Computed values

HSE06+SOC predicts that electrons in tetragonal potassium tetrafluoroaurate(III) [I4/mcm] has a Seebeck coefficient at 600 K (doping 1e+18 per cm³) of -797 μV/K, a Seebeck coefficient at 600 K (doping 1e+19 per cm³) of -598 μV/K, a Seebeck coefficient at 600 K (doping 1e+20 per cm³) of -400 μV/K and a Seebeck coefficient at 600 K (doping 1e+21 per cm³) of -203 μV/K. DFT (r2SCAN) predicts that KLi3B4O8 [R-3] (at 600 K) has a cubic forces at classical thermal displacements percent of harmonic of 18, a four phonon percent of heat carrying phonons scattering of 21 and a tunnelling percent of conductivity of 51. DFT (r2SCAN) predicts that wurtzite LiBr [P63mc] has a strongest infrared line of 290 cm-1, a strongest infrared line's intensity of 318 km/mol, a total infrared intensity of 484 km/mol and a highest polar longitudinal frequency of 381 cm-1. Measurements on LiBr (NaCl type, Fm-3m) find a zone-centre LO phonon of 325 cm⁻¹ (infrared reflectivity oscillator fit). DFT (r2SCAN) gives trigonal La₆MgGe₂S₁₄ [P3] (at 300 K) a frequency below which heat is carried in 100 nm grains (50%) of 44 cm-1 and a frequency below which heat is carried in 100 nm grains (90%) of 95 cm-1.